First-principles data

compound; symmetry; functional; HSE06 adsorption energy of H2O [eV]
C26H26O2N10S14 (001) surface; P-1, triclinic; the study of adsorption in HSE06 (starting from r2SCAN's structures); -0.28